Within hybrid DFT (HSE06), A15 V₃Ir (-3% uniaxial deformation along [001]) (remark: without LO-TO splitting) is found to have a highest-frequency Γ mode without LO–TO splitting of 350 1/cm.
Li₂CdCl₂Br₂ (space group Cmmm, orthorhombic) was studied in r2SCAN+D4 (remark: without LO-TO splitting), where its highest-frequency Γ mode without LO–TO splitting equals 304 1/cm.
Li₂In₂STe₃ (space group C2, monoclinic) was studied in hybrid DFT (HSE06), where its calculated bandgap equals 2.24 eV.
Within DFT (r2SCAN), 2H-AlP (pressure: 0.5 GPa) is found to have a V/N of 20.4 Å³/atom.
Zr₃Ti₆CN₂ (space group C2/m, monoclinic) (under biaxial strain of +0.8% in the (001) plane) was studied in DFT (r2SCAN), where its electronic density of states near the Fermi level (within about 0.4 eV) equals 0.658 states/eV per atom, its strain energy per atom equals 1.814 meV/atom and its mean in-plane stress σ∥ (positive = tensile) equals 2.269 GPa.
BrCl (space group Cmcm) (+1% biaxial strain in the (100) plane) was studied in r2SCAN+D3(BJ) (remark: doubtful: it relaxed to a cell whose proportions differ from the given one's by over 8%), where its lowest zone-centre optic mode frequency (negative when imaginary) equals 14.76 1/cm.
La₃LuS₄ (space group Cmmm, orthorhombic) was studied in PET-OMAD-S (machine-learned potential), where its formation enthalpy equals -1.99 eV atom⁻¹.
InGeS₃ (space group P-31m, trigonal) was studied in r2SCAN+rVV10, where its calculated bandgap equals 1.44 eV.
Within DD-PBE0, AlBN₂ (space group Pmn2₁, orthorhombic) ((001) biaxial strain, ε∥ = -1.5%, ε⊥ = 0) is found to have a calculated minimum direct energy gap of 6.638 eV.
W₂CrSe₄Te₂ (space group P3m1, trigonal) was studied in DFT (r2SCAN) (remark: not the ground state; doubtful), where its calculated bandgap equals 0.73 eV.
Within DFT-PBEsol, Ca₄Zn₂SbAsBi₂ (space group Cm, monoclinic) is found to have a formation enthalpy of -0.78 eV atom⁻¹.
Mo3Ni2 (space group C2/m) was studied in hybrid DFT (HSE06) (remark: without LO-TO splitting), where its highest-frequency Γ mode without LO–TO splitting equals 275 1/cm.
BaSrIr₄Ge₄ (space group Cmmm, orthorhombic) (in the unit cell of SrCaIr₄Ge₄) was studied in DFT-PBEsol, where its calculated bandgap equals 0.00 eV.
Within optB88-vdW, Nb2CuC (space group R-3m) is found to have an electronic density of states near the Fermi level (within about 0.2 eV) of 0.631 states/eV per atom and an average band velocity magnitude at EF of 3.655 10⁵ m/s.
ZnSc2SnN4 (space group I-4) was studied in hybrid DFT (HSE06), where its calculated bandgap equals 3.36 eV.
Sr₂ScNbO₆ (space group Fm-3m, cubic) was studied in BEEF-vdW, where its Voigt–Reuss–Hill shear modulus equals 89.98 GPa, its Young's modulus E in the Hill approximation equals 223.9 GPa, its C11 equals 286.5 GPa, its C12 equals 75.64 GPa and its C44 equals 80.94 GPa.
ordered GaP₀.₈As₀.₂ (space group R3m, rhombohedral) was studied in DFT (r2SCAN), where its direction-averaged hole mass mh (harmonic mean) equals 0.227 m₀.
Within DFT-PBEsol, BaNi₃ (space group R-3m, rhombohedral) (+1% uniaxial deformation along [0001]) (remark: without LO-TO splitting) is found to have a highest-frequency Γ mode without LO–TO splitting of 274 1/cm.
Within hybrid DFT (HSE06), MnCo₂Ga₃ (space group P4/mmm, tetragonal) (remark: doubtful: the cell isn't fully relaxed) is found to have a V/N of 12.9 Å³/atom.
Within DFT (r2SCAN), L12 AuCu3 (space group Pm-3m) is found to have an electronic density of states near the Fermi level (within about 0.2 eV) of 0.257 states/eV per atom and an average band velocity magnitude at EF of 9.003 10⁵ m/s.
TaTi₃CN₃ (space group P3m1, trigonal) (in the unit cell of TaW₃CN₃) was studied in DFT (LDA), where its electronic density of states near the Fermi level (within about 0.2 eV) equals 0.796 states/eV per atom, its spin polarization ratio near the Fermi energy equals 2.94 % and its maximum local spin moment equals 0.109 μB.
ScAgS₂ (space group P-42₁m, tetragonal) was studied in DFT-PBEsol (remark: doubtful), where its low-frequency dielectric constant equals 27.6.
Within DFT (r2SCAN), CuAu-I ordered In₀.₅Ga₀.₅As (+1% uniaxial deformation along [001]) is found to have a unit-cell parameter a of 4.141 angstrom, a unit-cell edge length c of 5.977 angstrom, a ρ_calc of 5.417 g cm⁻³, a ⟨dNN⟩ of 2.521 angstrom, a minimum first-shell distance around In of 2.624 angstrom and a distance from In to its farthest first-shell neighbor of 2.624 angstrom.
Cu₃Si (space group P6₃/mmc, hexagonal) was studied in MS-B86bl, where its electronic density of states near the Fermi level (within about 0.2 eV) equals 0.256 states/eV per atom and its E − E(I4/mmm) equals -9.53 meV/atom.